Computed values

When the point defect Vac_Zn^{0} (11-fold site) in Au6Zn8Sn (R-3) (30-atom cell, from the pure elements) is calculated with HSE06 (remark: doubtful: it includes the strain energy of another functional's geometry), the defect formation energy is 0.85 eV.

We ran LDA on the point defect Vac_S^{0} (site 4 of 5) in Zn6S5Se (Pm) (24-atom cell, from the pure elements) (remark: doubtful: it includes the strain energy of another functional's geometry) and found that its defect formation energy is 4.58 eV.

When the point defect Vac_P^{0} (site 2 of 2) in In4NP3 (Amm2) (32-atom cell, from the pure elements) is calculated with r2SCAN+rVV10, the defect formation energy is 1.60 eV.

We ran PET-OMAD-S (machine-learned potential) on a neutral Sn vacancy (site 3 of 6) in Sn3GeSi (Cm) (30-atom cell, from the pure elements) and found that its defect formation energy is 2.30 eV.

When a neutral Ge interstitial in Sn3Ge2Si3 (P3m1) (32-atom cell, from the pure elements) is calculated with r2SCAN+SOC (remark: doubtful: it includes the strain energy of another functional's geometry), the defect formation energy is 3.13 eV.

We ran vdW-DF-cx on a neutral Br vacancy in CsSrSbBr6 (P312) (27-atom cell, from the pure elements) (remark: doubtful: it includes the strain energy of another functional's geometry) and found that its defect formation energy is 2.98 eV.

We ran PBEsol on the point defect Sb_Pd^{0} (5-fold site) in Sr2CaPd3Sb4 (P-4m2) (30-atom cell, from the pure elements) and found that its defect formation energy is 2.20 eV.

When the point defect Vac_Ge^{0} in Yb2SnGe2 (P4/mbm) (30-atom cell, from the pure elements) is calculated with PBEsol, the defect formation energy is 1.15 eV.

When the point defect Vac_S^{0} (site 5 of 6) in Ta3WS6Te2 (P1) (24-atom cell, from the pure elements) is calculated with r2SCAN+D3(BJ) (remark: doubtful: it includes the strain energy of another functional's geometry), the defect formation energy is 3.89 eV.

When a neutral Ni vacancy (next to 8 Mo and 4 W) in W3Mo3Ni2 (P4mm) (32-atom cell, from the pure elements) is calculated with BLYP (remark: doubtful: it includes the strain energy of another functional's geometry), the defect formation energy is 2.10 eV.

When the point defect Vac_Rh^{0} (11-fold site) in HfRh6Ge3P (P-6m2) (33-atom cell, from the pure elements) is calculated with PBEsol, the defect formation energy is 1.54 eV.

When the point defect Ag_Sc^{0} in Sc2AgGa (P4/mmm) (32-atom cell, from the pure elements) is calculated with HSE06 (remark: doubtful: it includes the strain energy of another functional's geometry), the defect formation energy is 0.96 eV.

When the point defect Vac_N^{0} in RbC2N2I3 (Pmmn) (32-atom cell, from the pure elements) is calculated with mBEEF (remark: doubtful: it includes the strain energy of another functional's geometry), the defect formation energy is 3.90 eV.

We ran BEEF-vdW on the point defect Vac_Ga^{0} (site 3 of 3) in Sr2PtZn3Ga4 (P-4m2) (30-atom cell, from the pure elements) (remark: doubtful: it includes the strain energy of another functional's geometry) and found that its defect formation energy is 0.85 eV.

We ran PBEsol on a neutral Ga-on-Al antisite in BaGaAlS4 (P4/nbm) (28-atom cell, from the pure elements) and found that its defect formation energy is 1.00 eV.

When the point defect O_i^{0} in Sc5As4Se (Immm) (30-atom cell, from the pure elements) is calculated with MACE-MPA-0 (machine-learned potential), the defect formation energy is -2.00 eV.